Simulation summary

| Compound | Symmetry | Theory | Remark | Mixing energy relative to Cd3ZnS2Se2 and Hg3ZnS2Se2 in the Pmm2 structure [meV/atom] |
|---|---|---|---|---|
| orthorhombic ordered Cd0.25Hg0.5Zn0.25S0.5Se0.5 | Pmm2, #25 | LDA | doubtful: it includes the strain energy of another functional's geometry | 1.211 |